{"formula": "α-titanium", "sg": "P63/mmc, no. 194", "xc": "DFT (PBE)", "electronic DOS in a window of about ±0.2 eV centered on the Fermi energy [states/eV per atom]": 1.102, "average vF [10⁵ m/s]": 2.703}
{"formula": "Al5Cu", "sg": "P2/m, no. 10", "case": "on the lattice of AgAl5", "xc": "r2SCAN meta-GGA", "electronic DOS in a window of about ±0.2 eV centered on the Fermi energy [states/eV per atom]": 0.383, "free-carrier plasma energy averaged over all directions [eV]": 9.519, "bulk resistivity × MFP, directional mean [10⁻¹⁶ Ω m²]": 6.883}